Calculated properties

4H-silicon carbide, complex formed by Ti at the Si position and the C self-interstitial, 4H polytype, charge -2, on the Si site with 4 C at 1.88 to 1.89 Å and the C site with 4 Si at 1.88 to 1.90 Å
functional: DFT (r2SCAN)
remark: such values missed their lab check
C 1s EB(defective) − EB(pristine) in the initial-state picture for an atom 3.1 Å from the defect centre: -1.07 eV
C 1s EB(defective) − EB(pristine) in the initial-state picture for an atom 3.6 Å from the defect centre: -1.01 eV
C 1s EB(defective) − EB(pristine) in the initial-state picture for an atom 3.9 Å from the defect centre: -0.63 eV